[rev-vdW-DF2] bilayer of α-In2Se3 (fourfold side down) on α-In2Se3 (fourfold side up) midway between AcBbA BcCaB and AcBbA CaAbC stacking, stacking written from the bottom layer up, anion sites capitalized, field-effect doping with two symmetric gates, 300 K electronic temperature, no relaxation upon doping (remark: not checked against measurements): electronic free energy relative to AcBbA BcCaB stacking with 3×10¹³ holes per cm² = 20.08 meV per unit cell, electronic free energy relative to AcBbA BcCaB stacking with 1×10¹³ holes per cm² = 20.43 meV per unit cell, electronic free energy relative to AcBbA BcCaB stacking with 0.3×10¹³ holes per cm² = 20.47 meV per unit cell, electronic free energy relative to AcBbA BcCaB stacking with no carriers = 20.47 meV per unit cell, electronic free energy relative to AcBbA BcCaB stacking with 0.3×10¹³ electrons per cm² = 20.49 meV per unit cell, electronic free energy relative to AcBbA BcCaB stacking with 1×10¹³ electrons per cm² = 20.49 meV per unit cell